Formula  Case  Theory  Remark  ΔE_diss(0 K) [eV]
vapor-phase MoCl5(AsH3) splitting into neutral MoCl5 and AsH3 fragments  -  B2GP-PLYP-D3(BJ)//ωB97X-D3(BJ)  not checked against measurements  0.62
removal of one hydrogen atom from an isolated Mo(O)HCl molecule to leave MoOCl  -  r2SCAN-D4//ωB97X-D3(BJ)  not checked against measurements  2.88
removal of one bromine atom from an isolated ScBr3 molecule to leave ScBr2  -  PBE0-D3(BJ)//ωB97X-D3(BJ)  not checked against measurements  4.47
removal of one chlorine atom from an isolated C2H5Cl molecule to leave C2H5  parent molecule: chloroethane  CCSD(T)//ωB97X-D3(BJ)  not checked against measurements  3.55